Calculated properties

- orthorhombic FeIr4Al2B (Amm2, orthorhombic): DFT-r2SCAN ρ 14.37 g/cc, energy relative to competing phases 83 meV per atom, atomization energy per atom 6.38 eV per atom, DOS at the Fermi level 0.31 per eV per atom
- MgHf2O5 (Cc), no spin: DFT-r2SCAN ρ 7.85 g/cc, atomization energy per atom 7.11 eV per atom